Computed values

Compound; Space group; Case; Theory; Result
N6 Nb1 Ti1 Zr4; P3m1, No. 156; -; GGA-PBEsol; electronic DOS in a window of about ±0.4 eV centered on the Fermi energy 0.373 states/eV per atom
Ca1 S1 Se1 Y1; R3m, No. 160; (11-20) face, film thickness 4.0 Å; TM; electronic DOS in a window of about ±0.2 eV centered on the Fermi energy 0.928 states/eV per atom